Simulation summary

## Hf2Ge (space group I4/mcm), +0.8% biaxial strain in the (110) plane
HISS+SOC results
remark: doubtful
density of electronic states g(E) within roughly 0.2 eV on either side of the Fermi level: 0.340 states/eV per atom